First-principles data

InGaZnO4 in a low-density amorphous state at 5.53 g/cm³, Ga atom (bonded to 4 O; 3.96 Å from the defect) at an O vacancy holding one H (charge -1; as H on metal; the missing O was bonded to 3 In and 1 Zn; nearest metals In at 1.7 Å, Zn at 2.0 Å, In at 2.5 Å, In at 2.7 Å and In at 2.8 Å) | r²SCAN (remark: not checked against measurements; a learned potential made the glass; it may ionize in a larger cell; metals trap two of the electrons, and in HSE06 such forms are almost never as stable as charge +1; without the cell's charged background, about 0.2 eV higher per unit of positive charge; with the core hole its sign may differ) | Ga 1s binding energy shift without final-state effects, relative to the Ga average in the defect-free film -0.04 eV | Ga 1s binding energy shift in the initial-state approximation, relative to the same atom without the defect -0.01 eV